First-principles data

## K2CoSe2 (Ibam)
GGA-PBEsol results
remark: not the ground state
density of states at the Fermi level: 0.814 states/eV per atom
spin polarisation near the Fermi level: -99.47 %
largest spin moment on one atom: 2.137 μB

## MgCo3O4 (Pmm2), at 10 GPa
GGA-PBEsol results
lattice constant a: 3.047 Å
lattice constant b: 6.441 Å
lattice constant c: 4.007 Å
density: 5.598 g/cm³
mean distance to the nearest neighbour: 1.842 Å
mean distance from the Co site to its 4 nearest neighbours: 1.884 Å

## Al4P2AsSb (Cm)
GGA-PBEsol results
volume: 23 Å³ per atom

## NaMgGaO3 (C2/c)
GGA-PBE results
electron effective mass: 0.31 electron masses

## 3R beta-indium(III) selenide
PBE+D3(BJ) results
shear modulus (Hill average): 21.18 GPa
Young's modulus (Hill average): 53.91 GPa
elastic constant C11: 97.13 GPa
elastic constant C12: 35.46 GPa
elastic constant C13: 21.92 GPa
elastic constant C33: 41.21 GPa

## PbZrO2Se (P4/mmm), at 10 GPa
GGA-PBE results
remark: doubtful: the cell may not be fully relaxed
volume: 18 Å³ per atom

## zinc-blende gallium phosphide (F-43m)
LDA results
electron effective mass: 0.31 electron masses
experiment: electron mass 0.35 m_e (298 K)

## zinc-blende boron phosphide, +2.4% biaxial strain in the (110) plane, other dimensions held
GGA-PBEsol results
energy relative to the unstrained cell: 17.69 meV/atom
mean in-plane stress, positive in tension: 9.886 GPa

## A15 Mo3Ir
LDA results
density of states within about 0.2 eV of the Fermi level: 1.174 states/eV per atom

## ordered In2S1.5Se1.5 (P2/m)
r2SCAN+D3(BJ) results
lattice constant a: 6.707 Å
lattice constant b: 3.877 Å
lattice constant c: 9.344 Å
density: 5.416 g/cm³
mean distance to the nearest neighbour: 2.614 Å
β of the conventional cell: 90.93 °

## ZrPtSi (Pnma), +5.4% shear strain between [001] and [010]
GGA-PBE results
lowest optical phonon at the zone centre (negative if imaginary): 69.02 cm⁻¹

## Mg2HgZnS4 (Cm)
PBE0 results
theoretical smallest direct gap: 3.044 eV

## HfZrCl8 (P2), +1.5% biaxial strain in the (001) plane
GLLB-SC results
remark: doubtful
hole mass (harmonic mean over directions): 2.106 m_e

## ferric titanate (Fe2TiO5) (Cmcm)
PBE+U results
largest spin moment on one atom: 4.144 μB

## MgCdPb2O6 (R3)
r²SCAN results
remark: doubtful: it includes the strain energy of another functional's geometry
formation energy: -1.5 eV per atom

## Sr3ZrTi2O9 (P4/mmm), +2% biaxial strain in the (110) plane, other dimensions held
GGA-PBEsol results
electron effective mass: 0.63 electron masses

## AuLiBrI (P3m1)
PET-MAD-S 1.6+D3(BJ) (machine-learned potential) results
formation energy: -0.8 eV per atom

## KCoNiIn9 (P-6m2), +1.2% biaxial strain in the (10-10) plane
PET-MAD-S 1.6 (machine-learned potential) results
volume: 24 Å³ per atom

## ZnMnSe2 (R3m)
PW91 results
volume: 25 Å³ per atom

## TaSi4Ge5 (Cm)
GFN1-xTB (tight binding) results
volume: 23 Å³ per atom

## Sr2RhO4 (I4/mmm)
GGA-PBEsol results
magnetic moment: 0.1 μB per atom

## Sr4AlVO8 (C2/m)
vdW-DF-cx results
theoretical smallest direct gap: 1.350 eV

## Ta2Nb3TiC6 (Pm)
r²SCAN results
formation energy: -0.8 eV per atom

## TaSSe (P3m1), on the lattice of HfSSe
PBE+D3(BJ) results
density of states within about 0.2 eV of the Fermi level: 0.775 states/eV per atom
mean Fermi velocity: 3.765 10⁵ m/s